First-principles data

* zinc-blende GaP, substitutional Zr impurity at the Ga site, charge +1, atom: P with 4 Ga at 2.36 to 2.37 Å, 4.5 Å from the defect: r²SCAN ΔSCF (remark: such values missed their lab check, which had only other elements; one k-point can split like atoms by about 0.3 eV) P 2p BE shift vs. pristine crystal 0.28 eV, initial-state component of the phosphorus 2p XPS chemical shift, referenced to the defect-free host 0.29 eV, final-state term of the P 2p CLS (referenced to the defect-free bulk) -0.01 eV